Calculated properties

Compound	Symmetry	Case	Functional	Remark	Result
In₂AsBi	I-42d	Cd_In center, 1 in 16	mBEEF	doubtful	net spin moment of the cell 0.459 μB; largest spin moment on one atom 0.043 μB
ZnC₄H₂O₄	C2/c	P_C center (next to 1 H), 12.5% P	LDA	-	net spin moment of the cell 1 μB; largest spin moment on one atom 0.449 μB
CaRu₂O₆	P-31m	Ca_Ru (q = 0) center, 27-atom cell	BLYP	doubtful: a missing or small moment may come from starting with too little spin, or none	net spin moment of the cell 0.002 μB; largest spin moment on one atom 0.000 μB
BaBi₂Al₂O₇	R32	Cd_Al center, 25% Cd	r2SCAN+SOC	-	net spin moment of the cell 0.995 μB; largest spin moment on one atom 0.316 μB; largest orbital moment on one atom, in size 0.002 μB
Mg₂Cd₂ZnS₅	Cm	Ag_Zn center, 1 in 5	LDA	doubtful: the moment doesn't fit the electron count, so bands are partly filled on this k-mesh	net spin moment of the cell 0.832 μB; largest spin moment on one atom 0.179 μB
α-GaTe	-	Hg_Ga center (site 1 of 3), 5.56% Hg	r2SCAN+D3(BJ)-ATM	doubtful	net spin moment of the cell 0.250 μB; largest spin moment on one atom 0.031 μB
MgTa₂N₄	Cmcm	V_N (q = 0) center (next to 4 Ta), 42-atom cell	PBEsol0	doubtful	net spin moment of the cell 0.500 μB; largest spin moment on one atom 0.032 μB
Al₂SnWO₈	Cm	Sb_Sn center, 1 in 4	r2SCAN+D3(BJ)-ATM	-	net spin moment of the cell 0.999 μB; largest spin moment on one atom 0.365 μB
Rb2CuBr3	Pnma	neutral Cu interstitial, 48-atom cell	LDA	doubtful: the moment doesn't fit the electron count, so bands are partly filled on this k-mesh	net spin moment of the cell 0.554 μB; largest spin moment on one atom 0.272 μB
BeY₃CrS₇	P6₃	Sᵢ (q = 0) center, 24-atom cell	r2SCAN+rVV10	not the ground state	net spin moment of the cell 6 μB; largest spin moment on one atom 2.689 μB
Ba₃OS₂	P-3m1	V_Ba (q = 0) center (next to 3 O and 3 S), 24-atom cell	PBEsol	-	net spin moment of the cell 1.957 μB; largest spin moment on one atom 0.157 μB
BaScAsO₅	C2/c	V_Sc (q = 0) center, 32-atom cell	PBEsol+SOC	-	net spin moment of the cell 2.999 μB; largest spin moment on one atom 0.679 μB; largest orbital moment on one atom, in size 0.007 μB